Calculated properties

compound	space group	theory	remark	result
Hf₂CeN₄	Pnma	DFT (r2SCAN)	-	bulk modulus B0 201 GPa
TiCu₂BaS₄	P2₁/c	r²SCAN+rVV10	-	bulk modulus B0 43 GPa
PbS₂	P3̄m1	r²SCAN+rVV10	-	modulus of rigidity (G) 15 GPa; modulus of elasticity 39 GPa
TlPr23As8O48	P1	DFT (r2SCAN)	4f moments left out	net magnetic moment μ 0.00 μ_B/atom